When the reaction H<sub>2</sub>O<sub>2</sub> + In(OH)<sub>2</sub>(SbH<sub>2</sub>)(H<sub>2</sub>O) → H<sub>2</sub>O + In(OH)<sub>2</sub>(OSbH<sub>2</sub>)(H<sub>2</sub>O) in aqueous solution (undissociated molecules at 1 mol/L in pure water, no explicit solvent) is calculated with LC-ωPBE-D3(BJ)/SMD//B3LYP-D4 (remark: checked against only a few measurements), the change in Gibbs energy on reaction at 25 °C is -292.6 kJ mol⁻¹.
When the aqueous reaction HOOCCOOH + Ti(OH)3(NHTi(OH)3) → Ti(OH)3(OC(O)(C(O)(OH))) + Ti(OH)3(NH2) (undissociated molecules at 1 mol/L in pure water, no explicit solvent) is calculated with DLPNO-CCSD(T)/CBS//B3LYP-D4 plus ωB97M-V/SMD solvation (remark: checked against only a few measurements), the change in Gibbs energy on reaction at 25 °C is -73.2 kJ mol⁻¹.
When the reaction H<sub>2</sub>O<sub>2</sub> + SiH(OH)(PH<sub>2</sub>)(SiH<sub>3</sub>) → H<sub>2</sub>O + Si(OH)<sub>2</sub>(PH<sub>2</sub>)(SiH<sub>3</sub>) in aqueous solution (undissociated molecules at 1 mol/L in pure water, no explicit solvent) is calculated with ωB97M-V/C-PCM//B3LYP-D4 (remark: checked against only a few measurements), the change in Gibbs energy on reaction at 25 °C is -434.2 kJ mol⁻¹.
We ran ωB97M-V/C-PCM//B3LYP-D4 on the reaction HCl + GeF(OH)<sub>3</sub> → HF + GeCl(OH)<sub>3</sub> in aqueous solution (undissociated molecules at 1 mol/L in pure water, no explicit solvent) (remark: checked against only a few measurements) and found that its change in Gibbs energy on reaction at 25 °C is -2.9 kJ mol⁻¹.
We ran PBE0-D3(BJ)/SMD//B3LYP-D4 on the reaction H<sub>2</sub>O<sub>2</sub> + GeH<sub>2</sub>(SiH<sub>3</sub>)<sub>2</sub> → H<sub>2</sub>O + GeH(OH)(SiH<sub>3</sub>)<sub>2</sub> in aqueous solution (undissociated molecules at 1 mol/L in pure water, no explicit solvent) (remark: checked against only a few measurements) and found that its change in Gibbs energy on reaction at 25 °C is -341.7 kJ mol⁻¹.
We ran ωB97M-V/SMD//B3LYP-D4 on the aqueous reaction H3PO4 + Si(OH)3(OHfF3) → P(O)(OH)2(OHfF3) + Si(OH)4 (undissociated molecules at 1 mol/L in pure water, no explicit solvent) (remark: checked against only a few measurements) and found that its change in Gibbs energy on reaction at 25 °C is -3.8 kJ mol⁻¹ and its electronic reaction energy ΔE is -2.8 kJ mol⁻¹.
We ran LC-ωPBE-D3(BJ)/SMD//B3LYP-D4 on the aq. reaction forming Nb(O)(OH)2(NH2) plus Nb(O)(OH)3 from H2O plus Nb(O)(OH)2(NHNb(O)(OH)2) (undissociated solutes at 1 mol L⁻¹ in pure water, no explicit solvent molecules) (remark: checked against only a few measurements) and found that its change in Gibbs energy on reaction at 25 °C is -65.9 kJ mol⁻¹.
We ran ωB97M-V/C-PCM//B3LYP-D4 on the reaction HF + Si(OH)<sub>3</sub>(OGe(OH)<sub>3</sub>) → Si(OH)<sub>4</sub> + GeF(OH)<sub>3</sub> in aqueous solution (undissociated molecules at 1 mol/L in pure water, no explicit solvent) (remark: checked against only a few measurements) and found that its change in Gibbs energy on reaction at 25 °C is -19.1 kJ mol⁻¹.
We ran r²SCAN-D4/SMD//B3LYP-D4 on the reaction HF + Ge(OH)<sub>3</sub>(GeH<sub>3</sub>) → GeH<sub>4</sub> + GeF(OH)<sub>3</sub> in aqueous solution (undissociated molecules at 1 mol/L in pure water, no explicit solvent) (remark: checked against only a few measurements; the continuum hydrates HF too weakly) and found that its change in Gibbs energy on reaction at 25 °C is -33.6 kJ mol⁻¹.
We ran ωB97M-V/SMD//B3LYP-D4 on the reaction between H<sub>2</sub>O and Ge(OH)<sub>3</sub>(OGe(OH)<sub>3</sub>) in water yielding two equivalents of Ge(OH)<sub>4</sub> (undissociated molecules at 1 mol/L in pure water, no explicit solvent) (remark: checked against only a few measurements) and found that its change in Gibbs energy on reaction at 25 °C is -7.4 kJ mol⁻¹ and its electronic reaction energy ΔE is 12.1 kJ mol⁻¹.
We ran DLPNO-CCSD(T)/CBS//B3LYP-D4 plus ωB97M-V/SMD solvation on the formation of InF<sub>3</sub>(H<sub>2</sub>O) and In(OH)<sub>3</sub>(H<sub>2</sub>O) from HF and In(OH)<sub>2</sub>(OInF<sub>2</sub>(H<sub>2</sub>O))(H<sub>2</sub>O) in aqueous solution (undissociated molecules at 1 mol/L in pure water, no explicit solvent) (remark: checked against only a few measurements; the continuum hydrates HF too weakly) and found that its change in Gibbs energy on reaction at 25 °C is 10.3 kJ mol⁻¹.
When the aqueous reaction HF + Ga(OH)2(OGaF2(H2O))(H2O) → GaF3(H2O) + Ga(OH)3(H2O) (undissociated molecules at 1 mol/L in pure water, no explicit solvent) is calculated with PBE0-D3(BJ)/SMD//B3LYP-D4 (remark: checked against only a few measurements; the continuum hydrates HF too weakly), the change in Gibbs energy on reaction at 25 °C is 10.3 kJ mol⁻¹.
We ran ωB97M-V/SMD//B3LYP-D4 on the reaction H<sub>2</sub>O<sub>2</sub> + GeH(GeH<sub>3</sub>)<sub>2</sub>(SiH<sub>3</sub>) → H<sub>2</sub>O + GeH(GeH<sub>3</sub>)(SiH<sub>3</sub>)(OGeH<sub>3</sub>) in aqueous solution (undissociated molecules at 1 mol/L in pure water, no explicit solvent) (remark: checked against only a few measurements) and found that its change in Gibbs energy on reaction at 25 °C is -332.7 kJ mol⁻¹ and its electronic reaction energy ΔE is -345.7 kJ mol⁻¹.
When the aqueous reaction H2O2 + SiH(OH)(SiH3)2 → H2O + SiH(OH)(SiH3)(OSiH3) (undissociated molecules at 1 mol/L in pure water, no explicit solvent) is calculated with r²SCAN-D4/SMD//B3LYP-D4 (remark: checked against only a few measurements), the change in Gibbs energy on reaction at 25 °C is -514.3 kJ mol⁻¹.
When the aqueous reaction HCl + Y(OH)2(OHf(OH)3)(H2O) → HfCl(OH)3 + Y(OH)3(H2O) (undissociated molecules at 1 mol/L in pure water, no explicit solvent) is calculated with ωB97M-V/SMD//B3LYP-D4 (remark: checked against only a few measurements), the change in Gibbs energy on reaction at 25 °C is -31.3 kJ mol⁻¹ and the electronic reaction energy ΔE is -11.3 kJ mol⁻¹.
We ran DLPNO-CCSD(T)/CBS//B3LYP-D4 plus ωB97M-V/SMD solvation on the aqueous reaction Si(OH)3(CH=CH2) + HF → CH2(=CH2) + SiF(OH)3 (undissociated molecules at 1 mol/L in pure water, no explicit solvent) (remark: checked against only a few measurements; the continuum hydrates HF too weakly) and found that its change in Gibbs energy on reaction at 25 °C is -138.5 kJ mol⁻¹.